Computed values

O4 Pb2 Ti1 (P4_2/mbc) / r²SCAN / volume 16.3 Å³/atom
N3 Sc2 Ti2 (R-3m), no spin / r²SCAN / volume 11.8 Å³/atom
Ba1 Ge1 N3 Sc4 (Cmcm) / r²SCAN / volume 17.3 Å³/atom
Ni1 Pt4 Te4 (P2/m) / r²SCAN / volume 21.0 Å³/atom
NaNdS2 (R-3m) / r2SCAN+rVV10 / volume 24.1 Å³/atom
Gd1 Li3 N2 (Ia-3) / r²SCAN / volume 12.1 Å³/atom
Ba1 La3 Sb2 Te2 (P4/mmm) / r2SCAN+rVV10 / volume 36.2 Å³/atom
Ga2 La6 Ru1 (P-62m) / r²SCAN / volume 29.1 Å³/atom